DFT results

compound	space group	functional	result
CaCuScTe3	C2/m	r²SCAN+rVV10	field gradient Vzz (Ca) -1.62 ×10²¹ V/m²; field gradient's asymmetry (Ca) 0.33; quadrupole coupling size (Ca) 1.60 MHz; highest NQR line (Ca) 0.338 MHz; field gradient Vzz (Cu) 1.19 ×10²¹ V/m²; field gradient's asymmetry (Cu) 0.50
orthorhombic Fr2CuCrS4	Fddd, orthorhombic	r²SCAN+rVV10	field gradient Vzz (Fr) -12.5 ×10²¹ V/m²; field gradient's asymmetry (Fr) 0.87; field gradient Vzz (Cu) -2.59 ×10²¹ V/m²; field gradient's asymmetry (Cu) 0.32; quadrupole coupling size (Cu) 13.8 MHz; highest NQR line (Cu) 7.00 MHz
rhombohedral Cs4BaPu3O12	R-3, rhombohedral	r²SCAN+U	field gradient Vzz (Ba) -0.94 ×10²¹ V/m²; field gradient's asymmetry (Ba) 0.08; quadrupole coupling size (Ba) 5.36 MHz; highest NQR line (Ba) 2.68 MHz
tetragonal CaY2Cu2	P4/mbm, tetragonal	DFT-r2SCAN	field gradient Vzz (Cu) -4.46 ×10²¹ V/m²; field gradient's asymmetry (Cu) 0.16; quadrupole coupling size (Cu) 23.7 MHz; highest NQR line (Cu) 11.9 MHz
orthorhombic La3BiTe6	Cmc2_1, orthorhombic	r²SCAN+rVV10	field gradient Vzz (Bi) 3.60 ×10²¹ V/m²; field gradient's asymmetry (Bi) 0.89; quadrupole coupling size (Bi) 36.7 MHz; highest NQR line (Bi) 5.71 MHz
cubic Ti3IrAl2C	Fd-3m, cubic	DFT-r2SCAN	field gradient Vzz (Ti) -4.48 ×10²¹ V/m²; field gradient's asymmetry (Ti) 0.59; quadrupole coupling size (Ti) 26.8 MHz; highest NQR line (Ti) 5.53 MHz; field gradient Vzz (Al) 0.60 ×10²¹ V/m²; field gradient's asymmetry (Al) 0.00
cubic BaInBi4	F-43m, cubic	r²SCAN+rVV10	field gradient Vzz (Ba) 0.00 ×10²¹ V/m²; field gradient Vzz (In) 0.00 ×10²¹ V/m²; field gradient Vzz (Bi) 42.5 ×10²¹ V/m²; field gradient's asymmetry (Bi) 0.00; quadrupole coupling size (Bi) 433 MHz; highest NQR line (Bi) 72.2 MHz
monoclinic Bi2MgPtO6	P2_1/c, monoclinic	DFT-r2SCAN	field gradient Vzz (Bi) -18.6 ×10²¹ V/m²; field gradient's asymmetry (Bi) 0.81; quadrupole coupling size (Bi) 190 MHz; highest NQR line (Bi) 29.9 MHz; field gradient Vzz (Mg) -0.67 ×10²¹ V/m²; field gradient's asymmetry (Mg) 0.90
rhombohedral Mn6CN	R-3, rhombohedral	DFT-r2SCAN	field gradient Vzz (N) -0.66 ×10²¹ V/m²; field gradient's asymmetry (N) 0.76; quadrupole coupling size (N) 0.327 MHz; highest NQR line (N) 0.308 MHz
triclinic Ti4Ta2Nb	P-1, triclinic	DFT-r2SCAN	field gradient Vzz (Ta) 7.87 ×10²¹ V/m²; field gradient's asymmetry (Ta) 0.76; quadrupole coupling size (Ta) 604 MHz; highest NQR line (Ta) 121 MHz; field gradient Vzz (Nb) 3.49 ×10²¹ V/m²; field gradient's asymmetry (Nb) 0.38
orthorhombic ScNiB3	Cmcm, orthorhombic	DFT-r2SCAN	field gradient Vzz (Sc) -1.18 ×10²¹ V/m²; field gradient's asymmetry (Sc) 0.16; quadrupole coupling size (Sc) 6.28 MHz; highest NQR line (Sc) 1.34 MHz; field gradient Vzz (Ni) 2.80 ×10²¹ V/m²; field gradient's asymmetry (Ni) 0.53
LiYMo2O8	P-1	DFT-r2SCAN	field gradient Vzz (Li) 0.102 ×10²¹ V/m²; field gradient's asymmetry (Li) 0.77; quadrupole coupling size (Li) 0.099 MHz; highest NQR line (Li) 0.054 MHz; field gradient Vzz (Y) -1.98 ×10²¹ V/m²; field gradient's asymmetry (Y) 0.68